BiSbO$_4$ (space group Cmmm), point defect $\mathrm{V_{Bi}}^{×}$, 24-atom cell
functional: HSE
remark: doubtful
total spin moment per cell: 0.000 μB
maximum local spin moment: 0.000 μB

Na3Cl2Br (space group I4/mmm)
functional: WC
calculated electronic band gap: 4.59 eV

rock salt ScN(110) (space group Fm$\bar{3}$m), 4.7 Å film
functional: DFT-LDA
work function Φ: 3.67 eV

Ga4AsP3 (space group P-43m), neutral Ga vacancy, 32-atom cell
functional: GGA-PBE
remark: doubtful: the moment doesn't fit the electron count, so bands are partly filled on this k-mesh
total spin moment per cell: 1.81 μB
maximum local spin moment: 0.151 μB

SnBiSbS$_4$, free-standing 2D crystal
functional: HSE06@PBE
remark: doubtful
electron affinity: 5.08 eV

Si3C (space group P3m1)
functional: DFT-LDA
mean density of states in a window of roughly ±0.4 eV centred on E$_F$: 0.230 states/eV per atom

Nb3CP2 (space group R32), As substituting for P, 1 in 8
functional: GGA-PBE
remark: doubtful
mean density of states in a window of roughly ±0.4 eV centred on E$_F$: 0.604 states/eV per atom

ordered PbZr$_{0.5}$Ti$_{0.5}$O$_3$(010) (space group Amm2), 8.0 Å film
functional: r²SCAN
electron affinity: 2.46 eV

SnSi$_4$C$_3$Ge$_2$ (space group P3m1), point defect $\mathrm{Ga_{Si}}$ (site 4 of 4), 25% Ga
functional: r²SCAN+D3(BJ)
mean density of states in a window of roughly ±0.4 eV centred on E$_F$: 0.133 states/eV per atom

hafnium titanium niobium nitride (HfTiNbN$_3$) (space group Imm2), (010) facet, 6.5 Å film
functional: GGA-PBE
work function Φ: 2.54 eV

ordered Ge$_{1.5}$Si$_{1.5}$C (space group R3m), point defect $\mathrm{Si_{Ge}}^{×}$ (next to 4 Si), 32-atom cell
functional: GGA-PBEsol
mean density of states in a window of roughly ±0.4 eV centred on E$_F$: 0.182 states/eV per atom

ordered In$_{0.5}$Ga$_{0.5}$P$_{0.5}$As$_{0.5}$ (space group R3m)
functional: HSE
calculated min. direct gap: 0.722 eV

Sc$_2$Se$_2$Te, free-standing 2D crystal
functional: GGA-PBEsol
remark: doubtful
electron affinity: 4.99 eV

HfZrO4 (space group I-4m2), (100) surface, 4.0 Å film
functional: GGA-PBE
IP: 7.33 eV

ordered Cd$_{0.5}$Hg$_{0.5}$S (space group P$\bar{4}$m2)
functional: r²SCAN
a: 4.185 Å
length of lattice vector c: 5.892 Å

ScGe$_2$SbS$_5$ (space group P3m1), free-standing 2D crystal, 1 layer
functional: DFT-LDA
cleavage energy: 0.33 J m-2